{"formula": "Cl-for-Ru substitution at the Σ5 (210)[001] symmetric tilt grain boundary in RuAl of CsCl type", "case": "Γ = 1/1.19 atoms/nm²", "xc": "RPBE", "remark": "not checked against measurements", "ΔE_seg for the lowest-energy segregation site, bulk RuAl substitutional reference (negative = attractive) [eV]": -1.21}
{"formula": "gaseous Mo(BCl2O)Cl5", "xc": "ωB97X-D3(BJ)", "net dipole moment [D]": 0.95}